Computed values

Cs2RbNbOF5 in I4mm, no. 107, tantalum dopant on a niobium site (Ta_Nb), 1/4 substitution
functional: HSE06
remark: doubtful: a missing or small moment may come from starting with too little spin, or none
density of states within about 0.4 eV of the Fermi level: 0.274 states/eV per atom

Ti3Zn3N in Fd-3m, no. 227, boron dopant on a nitrogen site (B_N), 1/4 substitution
functional: r2SCAN
density of states within about 0.4 eV of the Fermi level: 0.686 states/eV per atom

alpha-Pt2Si
functional: r2SCAN+rVV10
density of states within about 0.4 eV of the Fermi level: 0.264 states/eV per atom

Ba2Au4AgGa3 in P-4m2
functional: optB88-vdW
density of states within about 0.4 eV of the Fermi level: 0.497 states/eV per atom

Rh2In5 in C2/m, no. 12
functional: HSE06
density of states within about 0.4 eV of the Fermi level: 0.255 states/eV per atom

ZrAu6Ag in C2/m, no. 12
functional: optPBE-vdW
density of states within about 0.4 eV of the Fermi level: 0.402 states/eV per atom

HfPd3Ga2 in P-3m1, no. 164, lithium dopant on a palladium site (Li_Pd) (next to 7 Ga, 1 Hf and 6 Pd), 1/18 substitution
functional: r2SCAN
density of states within about 0.4 eV of the Fermi level: 0.417 states/eV per atom

NbRhCoGa in I-4m2, no. 119, neutral niobium-on-rhodium antisite (Nb_Rh), 32-atom host supercell
functional: N12
density of states within about 0.4 eV of the Fermi level: 0.664 states/eV per atom

Pd3Al in P4/mbm, no. 127, neutral missing palladium atom (v_Pd) (site 2 of 3), 32-atom host supercell
functional: BEEF-vdW
density of states within about 0.4 eV of the Fermi level: 0.547 states/eV per atom

La2Au3ZnGa4 in P-4m2, no. 115
functional: HSE06
density of states within about 0.4 eV of the Fermi level: 0.365 states/eV per atom

Mo5Ag2 in I4/mmm, Zn substituting for Ag, 10% Zn
functional: rMS-RPBEl
remark: doubtful: the cells may differ in a second way, such as a distortion that only some of them made, so their differences needn't come from the stated change
density of states within about 0.4 eV of the Fermi level: 0.734 states/eV per atom

CaCu6O8 in Fm-3m, no. 225, iron dopant on a copper site (Fe_Cu), 1/24 substitution
functional: PBEsol
density of states within about 0.4 eV of the Fermi level: 0.494 states/eV per atom
spin polarisation near the Fermi level: -3.47 %
net spin moment of the cell: 2.397 μB
largest spin moment on one atom: 2.262 μB

Ag3Cu2Al5 in Cm, neutral Ag-on-Al antisite (next to 5 Ag, 6 Al and 1 Cu), 30-atom cell
functional: MGGAC
density of states within about 0.4 eV of the Fermi level: 0.219 states/eV per atom

YAu2Al3 in P6/mmm, no. 191, neutral gold interstitial (Au_i), 54-atom host supercell
functional: vdW-DF2
remark: doubtful
density of states within about 0.4 eV of the Fermi level: 0.289 states/eV per atom

CaCu2Al3 in P6/mmm, no. 191
functional: SCAN
remark: doubtful
density of states within about 0.4 eV of the Fermi level: 0.299 states/eV per atom

YZnSn in P63/mmc, no. 194, lanthanum dopant on an yttrium site (La_Y) (next to 6 Zn), 1/12 substitution
functional: r2SCAN
density of states within about 0.4 eV of the Fermi level: 0.176 states/eV per atom

La8Ge5Te in I-4, no. 82
functional: PBEsol
density of states within about 0.4 eV of the Fermi level: 0.703 states/eV per atom

Co3Pd2 in P3m1, no. 156, silver dopant on a palladium site (Ag_Pd) (site 2 of 4), 25% Ag-doped
functional: LDA
density of states within about 0.4 eV of the Fermi level: 1.071 states/eV per atom
spin polarisation near the Fermi level: -57.94 %
net spin moment of the cell: 10.98 μB
largest spin moment on one atom: 1.883 μB

Pt7Ni in Fm-3m, no. 225
functional: TM
density of states within about 0.4 eV of the Fermi level: 1.351 states/eV per atom
spin polarisation near the Fermi level: -24.63 %
largest spin moment on one atom: 1.004 μB

ScNi2Si in P63/mmc, no. 194, neutral silicon-on-nickel antisite (Si_Ni), 32-atom host supercell
functional: r2SCAN
density of states within about 0.4 eV of the Fermi level: 0.427 states/eV per atom

ZrPd9Sb2 in P4/mmm, no. 123
functional: vdW-DF3-opt1
density of states within about 0.4 eV of the Fermi level: 0.472 states/eV per atom

Y5Ge3C in P63/mcm, As substituting for Ge, 1 in 12
functional: PBEsol
density of states within about 0.4 eV of the Fermi level: 0.556 states/eV per atom

Y5ScAl4 in P4/mmm, no. 123, neutral yttrium-on-aluminum antisite (Y_Al) (site 2 of 2), 40-atom host supercell
functional: vdW-DF2
density of states within about 0.4 eV of the Fermi level: 0.814 states/eV per atom

DyAgCu4 in F-43m, no. 216
functional: HSE06
remark: doubtful
density of states within about 0.4 eV of the Fermi level: 0.751 states/eV per atom
spin polarisation near the Fermi level: -44.37 %